Computed values

the aqueous equilibrium [Fe(H2O)6]³⁺ + CHO2⁻ ⇌ [Fe(CHO2)(H2O)5]²⁺ + H2O, ligand, in any protonation state: formate by PBE0-D3(BJ)/SMD//B3LYP-D4 with 12 explicit outer waters (remark: the same calculation in ωB97M-V/SMD missed its lab check; the method's mean absolute error on like measurements is 2.2 log units) -> log10 of the binding constant at 25 °C 5.3
gas-phase dissociation RhCp(CO)⁻ → RhCp⁻ + CO by ωB97M-V//ωB97X-D3(BJ) (remark: not checked against measurements) -> dissociation energy at 0 K 2.63 eV
amorphous InGaZnO_x (In/Ga/Zn molar ratio 3/2/1), O atom (bonded to 3 In and 1 Zn at 2.02 to 2.30 Å), pristine structure from quench run 1 by r2SCAN with semicore states (remark: such values missed their lab check; a learned potential made the glass; the sign means little, as η is near 1) -> quadrupole coupling C_Q of ¹⁷O 2.08 MHz
the gas-phase dissociative ionization e⁻ + BCl(AsH3) → BCl⁺ + AsH3 + 2 e⁻ by ωB97M-V//ωB97X-D3(BJ) (remark: not checked against measurements; the neutral has a lower form) -> thermochemical threshold energy at 0 K 9.96 eV
rhombohedral Sr-Au compound Sr<sub>3</sub>Au<sub>2</sub> [R-3, rhombohedral], structure optimized with r2SCAN by hybrid DFT (HSE06) -> mean Fermi velocity 4.53 ×10⁵ m/s
zinc blende Si<sub>0.5</sub>Ge<sub>0.5</sub> [F-43m, cubic], Re<sub>Si</sub>, alloy with ordered site occupancy, spin-only moment 1 μ_B at charge state 0, 0 μ_B at charge state -1 by DD-r2SCAN (remark: such values missed their lab check) -> relaxation energy (charge 0, from the geometry of charge -1) 0.05 eV, Huang Rhys factor (charge 0, from the geometry of charge -1) 1.8, effective phonon energy (charge 0, along the 0/-1 configuration coordinate) 26 meV, relaxation energy (charge -1, from the geometry of charge 0) 0.05 eV, Huang Rhys factor (charge -1, from the geometry of charge 0) 1.8, effective phonon energy (charge -1, along the 0/-1 configuration coordinate) 27 meV
bare α-Al2O3(0001), O atom (bonded to C, and to Al of the surface) of intact adsorbed EtCOOH, coverage 0.73 per nm² by r2SCAN ΔSCF on r2SCAN+rVV10 geometries (remark: at best metastable, as a reacted form is lower) -> initial-state part of the O 1s shift (relative to the substrate's own line) 3.27 eV
ZrO<sub>2</sub>:(Ga,Ta) in the polar Pca2₁ phase, on 12.5% and 12.5% of cation sites respectively, 0 GPa, Zr<sub>24</sub>Ga<sub>4</sub>Ta<sub>4</sub>O<sub>64</sub> quasirandom supercell, single configuration by r2SCAN+rVV10 -> mean Bader charge of Ga 2.01 e, mean Bader charge of Zr 2.69 e, mean Bader charge of Ta 3.03 e, mean Bader charge of O -1.32 e